Calculated properties

Compound  Symmetry  Theory  ΔEf [eV per atom]
CuAu3Ag2In4Sn2  Fmm2  DFT-PBEsol  -0.11